DFT results

Formula, Space group, System, Theory, Result
BaGe2P2, P42mc, -, hybrid DFT (HSE06), theoretical min. direct gap 1.30 eV
Pd8Au2Hg, C2/m, (112) facet, DFT (r2SCAN), surface energy per unit area 1.31 J m⁻²
ordered W0.5Mo0.5O3, Amm2, Sn atom occupying a Mo lattice site (Sn_{Mo}), "the study of a defect (r2SCAN, against HSE06's band edges)", "E_form (mid-gap Fermi level, growth conditions favoring the defect) 3.69 eV"
Nb6RhAu, Pm-3, (201) surface, DFT (PBEsol), surface energy per unit area 2.68 J m⁻²
Cu3As, Pmmn, (010) surface, RPBE, S adsorption energy (RPBE) -0.861 eV
ordered Cu3TaTe0.125Se3.875, R3m, -, r2SCANh, E_form -0.65 eV/atom
Mo2Be3B2, Cmmm, -, DFT (r2SCAN), max. atomic moment 0.08 μ_B; spontaneous magnetization 0.09 T; spin polarization ratio at the Fermi energy (absolute value) 6 %
Th31Zr, Pm-3m, -, DFT (PBEsol), volumetric mass density 12.57 g/cc; energy relative to the most stable decomposition products 14 meV/atom; total density of states (TDOS) at EF 1.27 per eV per atom
TiSn7O16, Immm, -, DD-r2SCANH with spin-orbit coupling, theoretical energy gap 4.39 eV
InAsSe, Cmcm, neutral In vacancy, r2SCAN+rVV10, change in net spin moment caused by a single vacancy 0.00 μ_B
Nb2Si, I4/mcm, (312) facet, DFT (r2SCAN), electron work function 4.07 eV
CoPt4, I4/mmm, (105) facet, DFT (r2SCAN), electron work function 5.47 eV